1. Nb3ZnC2 (P6_3/mmc): r²SCAN interband ε2 averaged over 800–2500 nm 37
2. BaSrAuZn (F-43m): r²SCAN interband ε2 averaged over 800–2500 nm 21